DFT results

SnFe₃Ge, (101̄1)-oriented film, thickness ≈ 8 Å, indices referred to the ordered cell, Os substituted for the outermost Fe; DFT-PBEsol; work function Φ: 4.64 eV
W₃Nb(110) (Fm3̄m), 9.0 Å slab; WC; computed electronic band gap: 0.00 eV
CoRuSc₆(100) (I4/mmm), 4.4 Å slab; DFT-HSE06; computed electronic band gap: 0.00 eV
Sc₃O(112̄0) (P6₃22), 11.1 Å slab; HSE12s (remark: doubtful: it includes the strain energy of another functional's geometry); γ_surf: 1.50 J/m2
AcKCl₄ (Fd3̄m); DFT-HSE06; computed electronic band gap: 5.32 eV
Mg₂BaGe₂(100) (I4/mmm), 6.9 Å slab; rVV10; γ_surf: 0.93 J/m2
Au₄K₁₆TeCl₁₁ (I4/mmm); r2SCAN+rVV10; maximum spin magnetic moment on a single atom: 0.682 μ_B
CdAg₂GeSe₂Te₂(110) (Fmm2), 15.3 Å slab; DFT-PBEsol; E_vac − E_VBM: 5.13 eV
CuCa₄ (P4̄2₁c), zinc replacing copper, 25% Zn substitution; HISS; density of states N(E) averaged over approximately E_F ± 0.4 eV: 0.713 states/eV per atom
Pt₅Se₇Te₃ (P1); rVV10; density of states N(E) averaged over approximately E_F ± 0.4 eV: 0.338 states/eV per atom
PtFeZr₂Sb₂ (I4̄2d); DFT-HSE06; computed electronic band gap: 1.56 eV
Ru₂LaB₂(010) (Fddd), 6.8 Å slab; DFT-PBEsol; density of states N(E) averaged over approximately E_F ± 0.2 eV: 0.786 states/eV per atom